| Compound | Space group | Theory | Volume [Å³ per atom] |
|---|---|---|---|
| tetragonal Pt5Pd2Mn | I4/mmm | DFT-r2SCAN | 15.0 |
| trigonal Cu3RbSe2 | P-3m1 | r2SCAN+rVV10 | 26.1 |